[r2SCAN with HSE06 band edges] silicon carbide (P3m1), As-on-Si substitution, Wyckoff site 1b, x = 1/3, y = 2/3, z = 0.6: Ec − ε(0/1+) = 0.05 eV; vs experimental value: SiC (4H, P63mc): defect level below the conduction band 127 meV (for As, donor, cubic site)
[HSE06] cubic gallium arsenide, Si-on-Ga substitution (remark: further charges may be stable): Ec − ε(0/1+) = 0.00 eV; vs experimental value: GaAs (F-43m): defect level below the conduction band 5.8 meV, or 0.0058 eV (for Si, donor)